DFT results

CaMg(O2)2 (P21/c), gap: G0W0 by G0W0@r²SCAN → calculated least direct gap by G0W0, before the exciton 7.25 eV
Ni6SbO8 (Fm-3m), (100) surface by r2SCAN → surface energy 0.43 J/m2
barium iodide (BaI2) (Pa-3) by HSE06 → calculated band gap 4.91 eV
ordered Mg0.5Cd0.5Cl2 (P2/m) by HSE06+D3 → net moment 0.00 μB/atom